First-principles data

Formula & Space group & Case & Method & Remark & Result \\
\hline
W single atom on freestanding graphene with a V$_6$ hole (one C6 ring removed) edged by 6 substitutional O atoms & - & as adsorbed & r²SCAN+rVV10 & this method missed its lab check & distance from the sheet's mid-plane 2.17 Å \\
reaction AgCl(N$_2$)⁺(g) → AgCl(g) + N$_2$⁺(g) & - & - & ωB97M-V//ωB97X-D3(BJ) & not checked against measurements & dissociation energy at 0 K 6.71 eV \\
H-decorated O vacancy near the interface of amorphous SiO$_2$ on amorphous InGaZnO$_4$ & - & within non-crystalline SiO$_2$, 0.3 Å from interface no. 1 & HSE06 & one site in one model; the passivant doesn't stay bonded at the defect; its depth differs with its charge & net spin moment (charge state +3) 0.00 μB; length of the H atom's shortest bond, to O (charge state +3) 0.980 Å; intrinsic atomic orbital (IAO) charge of the H atom (charge state +3) 0.38 e \\
aqueous species Fe(C$_2$H$_3$N$_3$)$_2$(H$_2$O)$_4$³⁺ & - & octahedral, sextet, ligand bound by 2 ring N, protonated at ring N ×2; ligand, in any protonation state: 1,2,4-triazole & ωB97M-V/SMD//B3LYP-D4 with no outer waters & - & intrinsic atomic orbital charge on Fe 1.97 e; mean intrinsic atomic orbital charge per 1,2,4-triazole ligand 0.26 e; mean intrinsic atomic orbital charge per water ligand 0.13 e; intrinsic atomic orbital charge on the most positive H 0.458 e; spin population on Fe 4.39 \\
an interstitial O2 molecule in amorphous In-Zn oxide (In:Zn = 2:1) & - & at a site beside a void where it rests at charge 0 as a triplet O2 molecule, with O bonded to no metal, and O bonded to In at 2.56 Å & HSE06 (relaxed in HSE06) & a learned potential made the glass; not checked against measurements, and a related check on crystals missed; one site in one model & effective correlation energy U -0.31 eV \\
bare Si(100) in the p(2×2) buckled-dimer reconstruction & - & F atom (bonded to C, and to Si of the surface) of intact adsorbed CH3F, areal coverage of 0.85 per square nanometer & r²SCAN ΔSCF on r²SCAN+rVV10 geometries & not checked against measurements & initial-state part of the F 1s shift (relative to F bonded to C in gaseous CH3F) 3.05 eV \\
reaction IrCp(CO)2* → Ir(cyclo[CCHCHCHCH])(CO)2* + H* on Al/Ir-terminated IrAl(110) & - & - & RPBE//rev-vdW-DF2 & this method puts whole depositions too far uphill & reaction energy (each species adsorbed separately) -0.03 eV \\
InGaZnO$_4$ in a low-density amorphous state at 5.24 g/cm³ & - & O atom (bonded to 2 Ga and 1 Zn; 2.90 Å from the defect) at an O vacancy holding two H (charge 0; as two H on metals; the missing O was bonded to 2 Ga and 1 Zn; nearest metals Zn at 1.7 Å, Ga at 2.0 Å, Ga at 2.7 Å, Zn at 2.8 Å and Zn at 3.5 Å) & HSE06 on r²SCAN geometries & such values missed their lab check; a learned potential made the glass; includes a lasting rearrangement of the glass & quadrupole coupling C_Q of ¹⁷O -5.36 MHz \\
reaction HF* + O* → OH* + F* on Co(0001) & - & - & harmonic transition-state theory on optB88-vdW//rev-vdW-DF2 & the same calculation in rev-vdW-DF2 missed its lab check on barriers & log10 of the backward rate constant in s⁻¹ (300 °C, per site at unit coverages) 9.7 \\
adsorbate-free Mo(110) & - & C atom (bonded to H and 2 C, and to 2 Mo of the surface; one of 4 alike) of intact adsorbed Ru(EtCp)2, areal coverage of 0.89 per square nanometer & r²SCAN ΔSCF on r²SCAN+rVV10 geometries & its lab check passed, but had no case like this; partly dissociated, with a bond stretched by over 18% & core-level C 1s binding energy (from the Fermi level, calibrated to one measured line) 284.27 eV \\
gas-phase reaction AlH2(OtBu) → AlH2(OH) + Me2C=CH2 & - & - & transition-state theory on r²SCAN-D4//PBE0-D3(BJ) & not checked against measurements & log10 of the high-pressure rate constant in s⁻¹ (200 °C) -11.2; log10 of the high-pressure rate constant in s⁻¹ (300 °C) -6.8; log10 of the high-pressure rate constant in s⁻¹ (400 °C) -3.7 \\
osmium & P6$_3$/mmc, hexagonal & free-standing wire, 1.24 nm across and running along [0001],, 37 atoms per unit cell, T = 300 K, transport along the wire axis & PBEsol on rescaled r²SCAN geometries & not checked against measurements; functionals differ widely on its moments; the k-mesh may miscount a channel & ballistic conductance 14.0 G₀; ballistic conductance per cross-sectional area 0.910 ×10¹⁵ S/m²; ratio to the bulk's ballistic conductance per area 0.630; ratio to the bulk's conductivity (at the same constant relaxation time) 0.199; share of the ballistic conductance in the majority spin channel 49 % \\
near-interface Ga dangling bond with three N back-bonds at SiO$_2$ on both polar faces of GaN & - & 0.7 Å into the GaN from interface 1, the Ga face, (0001), of GaN against SiO2, total charge 0, reaction: among the atoms of Ga• + HCl, a step that breaks O-H and forms Ga-Cl & r2SCAN & one path at one site in one model; the products have a lower arrangement; not checked against measurements & reaction energy (final less initial state) 0.89 eV \\
Pca2₁ ZrO$_2$ with Ba on 6.25% and W on 6.25% of the cation sites & - & relaxed lattice parameters and positions (zero stress), one Zr$_{28}$Ba$_2$W$_2$O$_{64}$ SQS, no configurational averaging & HSE06 & not checked against measurements; the polar phase is strongly distorted & mean optical permittivity 4.67 \\
B2 YIn & Pm$\bar{3}$m, cubic & - & RPBE + Boltzmann transport with electron-phonon scattering & the same calculation in r2SCAN missed its lab check on Hall coefficients for a constant mean free path & ordinary weak-field Hall coefficient at 295 K (negative if electron-like) -8.05 ×10⁻¹⁰ m³/C; phonon-limited Hall mobility at 295 K 28 cm²/(V s) \\
clean ruthenium (0001) surface & - & reaction Hf(OtBu)4 → Hf(OtBu)3* + OtBu* (Hf(OtBu)4 = tetrakis(tert-butoxo)hafnium) at a full inhibitor layer of pyridine (bound by pyridine → pyridine*; 2.5 per nm²), less one molecule per cell,, 1.57 nm² periodic slab, gas held at 10 Pa & transition-state theory on r²SCAN+rVV10 & not checked against measurements; from a constrained structure, not a true saddle; the product can fall back, so it assumes a further step that takes 1 s; with estimated vibrations & log10 of the net rate per site in s⁻¹, ignoring competing reactions (150 °C) -5.8; log10 of the net rate per site in s⁻¹, ignoring competing reactions (250 °C) -8.1; log10 of the net rate per site in s⁻¹, ignoring competing reactions (350 °C) -9.6 \\
gas-phase electron-impact dissociative ionization ZnCl(NiPr$_2$) + e⁻ → Cl⁺ + Zn(NiPr$_2$) + 2e⁻ & - & - & B2GP-PLYP-D3(BJ)//ωB97X-D3(BJ) & not checked against measurements & thermochemical threshold energy at 0 K 17.50 eV \\
coherently strained W on Al(111) & - & - & r²SCAN+rVV10 & - & lower principal misfit strain (positive if stretched) (against its own bcc (110)) -10.8 %; higher principal misfit strain (positive if stretched) (against its own bcc (110)) 9.3 %; biaxial misfit strain (positive if stretched) (against fcc (111) at the same volume per atom) 0.2 % \\
4H-silicon carbide & - & magnesium substitutional on silicon, 4H polytype, charge -1, spin 1/2, on the quasi-cubic site of Si, about Cs symmetry, nucleus: C with 4 Si at 1.88 to 1.89 Å, 2.97 Å from the atom with the most spin, mean of 2 alike & HSE06 & - & principal ¹³C hyperfine value (smallest in size) 0.75 MHz; principal ¹³C hyperfine value (middle in size) 1.04 MHz; principal ¹³C hyperfine value (largest in size) 6.05 MHz; core-polarization part of the isotropic ¹³C hyperfine coupling -1.55 MHz \\
fcc rhodium & - & migration of the Cr$_{\mathrm{Rh}}$–V$_{\mathrm{Rh}}$ pair, path: the lowest for long-range travel & PBEsol & - & migration barrier 1.63 eV \\
NiSi(010) (Pnma, b < a and b < c) with 7.1 I atoms per nm² adsorbed on the clean surface & - & 1.13 nm² slab cell & r²SCAN+rVV10 & a rebuilt layer, which a real surface needn't reach; the starting surface has a lower form & mean Bader charge (added I bonded to 1 Si) -0.51 e; mean I-Si bond length (added I bonded to 1 Si) 2.461 Å \\
nitrogen-doped polar orthorhombic Hf$_{0.5}$Zr$_{0.5}$O$_2$ (space group Pca2_1), N on 6.25% of anion sites, compensating V_O on 3.12% of O sites & - & zero stress, single Hf$_{16}$Zr$_{16}$O$_{58}$N$_4$ SQS cell, homogeneous polarization switching with polar and spacer layers interchanged & r2SCAN & not checked against measurements & switching barrier 43.8 meV per formula unit; energy of the reversed state relative to the start, with the dopants left in place 37.7 meV per formula unit; spontaneous polarization (half the charge switched along c) 43.8 μC/cm² \\
single Cu adatom on Cu(100) at −3% biaxial strain & - & - & RPBE & the same calculation in r2SCAN+rVV10 missed its lab check on metal adatoms & adsorption energy from the free atom (negative if bound) -2.495 eV \\
threefold-coordinated N with a dangling bond (bonded to three Ga) near Si$_3$N$_4$/GaN interfaces on polar GaN faces & - & 0.9 Å into the GaN from interface 2, the N face, (000-1), of GaN against Si3N4, total charge 0, reaction: N• + H2 → N-H + H & HISS & one path at one site in one model; the released atom ends up bonded, not free; not checked against measurements & energy of the transition state relative to the neutral dangling bond alone and H2 in the gas 0.84 eV; energy of the final state relative to the neutral dangling bond alone and H2 in the gas -0.36 eV; reaction energy from separated reactants to separated products -0.30 eV \\
amorphous WO3 with 4.1 OH per nm² (a model of tungsten's native oxide) & - & reaction O-H* + MoCl5 → O-MoCl4* + HCl at a full inhibitor layer of bis(dimethylamino)dimethylsilane (bound by SiMe2(NMe2)2 + 2 H* → SiC4H13N* + C2H7N; 2.0 per nm²), less one molecule per cell,, 1.46 nm² cell, gas at 10 Pa & transition-state theory on optB88-vdW//r²SCAN+rVV10 & not checked against measurements; a product has no bond to the surface, and might desorb; a structure isn't fully relaxed; a surface atom is drawn up, over an unknown barrier; from a constrained structure, not a true saddle; one patch of a glass that a learned potential made; with estimated vibrations & log10 of the reverse rate constant in s⁻¹ (400 °C) 10.7 \\
aqueous conversion of [Ti(C4H4O6)(OH)2(H2O)2] (distorted octahedral, singlet, ligand bound by 1 alcohol O and 1 carboxyl O, protonated at alcohol O and carboxyl O) to [Ti(C4H3O6)(OH)(H2O)2] (octahedral, singlet, ligand bound by 1 alcohol O and 2 carboxyl O, protonated at alcohol O) & - & balanced by liquid water; ligand, in any protonation state: L-tartrate & LC-ωPBE-D3(BJ)/SMD//B3LYP-D4 with no outer waters & not checked against measurements & standard Gibbs energy change at 25 °C 0.3 kJ/mol \\
180°-twisted (antiparallel) HfSe$_2$ bilayer whose stacking slides from AbC AcB to AbC BaC & - & P$_⊥$ = 4 GPa, sites bottom → top, anions uppercase & HSE06-D3(BJ) on r²SCAN+rVV10 geometries & not checked against measurements & change in the electrostatic potential step (vacuum above minus below) -148.5 mV; switchable 2D polarization (half the magnitude of the change in the vertical dipole per area) 0.657 pC/m \\
reaction Mo((CH3)3CN)2(CH3NCH2)(N(CH3)2)* → Mo((CH3)3CN)2(N(CH3)2)* + CH3NCH2* on Si-terminated hexagonal MoSi2(10-11) & - & - & harmonic transition-state theory on rev-vdW-DF2 & this method missed its lab check on barriers; only an estimate, as no saddle converged & log10 of the forward rate constant in s⁻¹ (200 °C) 5.0; log10 of the forward rate constant in s⁻¹ (300 °C) 6.5; log10 of the forward rate constant in s⁻¹ (400 °C) 7.6; log10 of the backward rate constant in s⁻¹ (300 °C, per site at unit coverages) -4.3 \\
atomic F adsorbed on α-cristobalite SiO2(101) with 4.9 single silanols per nm² & - & coverage 0.61 per nm², reacted: HF (with H from the surface, unbound) & RPBE-D3//r²SCAN+rVV10 & the same calculation in r2SCAN+rVV10 missed its lab check; other products may be lower & reactive adsorption energy from the gas (negative if exothermic) -1.13 eV \\
BuNH2 adsorbed on amorphous Si3N4 with 4.3 NH2 and 4.3 NH per nm² & - & undissociated, 0.86 molecules/nm² & r²SCAN+rVV10 & one small patch, and a learned potential made the glass; the surface is metastable, as it has a lower form; a bond of the surface opens & net Bader charge on the adsorbate 0.00 e; vacuum level shift on adsorption -0.45 eV \\
Al-doped rutile TiO$_2$ with 1 Al replacing Ti and 1 interstitial H per 8 formula units & - & film orientation: (110), in-plane lattice: clamped to IrO$_2$, space group: P1, configuration: lowest in energy found & HSE06 on r²SCAN+rVV10 geometries & not checked against measurements & calculated band gap 3.81 eV \\
hydroxylated monoclinic HfO$_2$($\bar{1}$11) with 2.3×10¹⁴ cm⁻² terminal and 2.3×10¹⁴ cm⁻² bridging OH groups & - & reaction O-H* + Hf(NEt2)4 → O-Hf(NEt2)3* + HNEt2 (first ligand exchange), in-plane supercell area 1.31 nm² & ωB97M-V//r²SCAN+rVV10 & not checked against measurements; includes a rearrangement after desorption & desorption energy of the gaseous product -0.41 eV \\